First-principles data

## Al3GaP4 [P-43m, cubic], Li substitutional on Al (LiAl), chemically ordered alloy
DD-RSH-CAM results
shortest Li–Ga bond length, q = +4: 2.45 angstrom
Li displacement from the ideal lattice site, charge state +4: 2.41 angstrom
shortest Li–P bond length, q = 0: 2.35 angstrom
Li displacement from the ideal lattice site, charge state 0: 0.02 angstrom
shortest Li–P bond length, q = -1: 2.35 angstrom
Li displacement from the ideal lattice site, charge state -1: 0.05 angstrom